hydroxylated α-cristobalite SiO$_2$(101) (4.9 single silanols/nm²), reaction O-H* + Ru(PhEt)(Et-chd) → O-Ru(Et-chd)(PhEt·H)* (Ru(PhEt)(Et-chd) = (1-ethyl-1,4-cyclohexadiene)(ethylbenzene)ruthenium), 1.63 nm² cell, gas at 10 Pa | transition-state theory on optB88-vdW//r2SCAN+rVV10 (remark: r2SCAN+rVV10 missed its lab check on sticking probabilities; a lower path may exist; the product can fall back, so it assumes a further step that takes 1 s; with estimated vibrations) | log10 of the net rate per site in s⁻¹ at 150 °C, ignoring competing reactions -10.9 | log10 of the net rate per site in s⁻¹ at 250 °C, ignoring competing reactions -11.8 | log10 of the net rate per site in s⁻¹ at 350 °C, ignoring competing reactions -12.4 | log10 of the net rate per site in s⁻¹ at 450 °C, ignoring competing reactions -12.8